DFT results

The Si–N complex (SiHf–NO) in monoclinic HfO2 (No. 14) (charge -1, at a 4-fold site of O, C1 symmetry) was studied in PBEsol at r2SCAN's lattice, where its mean distance from Si to 3 O neighbours (for the defect's Si) equals 1.692 Å and its bond length N-Si (at the defect) equals 1.767 Å.
Within HSE06 at r2SCAN's lattice, the Si–N complex (SiGa–NO) in Ga1 In1 O4 Zn1 (No. 10) (Ga and Zn ordered in rows, charge +1, C1 symmetry) is found to have a mean distance from Si to 3 O neighbours (for the defect's Si) of 1.666 Å and a bond length N-Si (at the defect) of 1.760 Å.
Si substituting for Al (SiAl) in alpha-Al2O3 (No. 167) (charge -1, C3 symmetry) was studied in r2SCAN meta-GGA, where its mean distance from Si to 3 O neighbours (for the defect's Si) equals 1.717 Å and its net spin moment equals 0 μB.
Within r2SCAN meta-GGA, Si substituting for Hf (SiHf) in Hf1 O4 Zr1 (No. 7) (polar orthorhombic phase, Hf and Zr in alternate (001) planes, charge 0, C1 symmetry) (remark: the structure may be metastable in r2SCAN) is found to have a mean distance from Si to 3 O neighbours (for the defect's Si) of 1.627 Å and a net spin moment of 0 μB.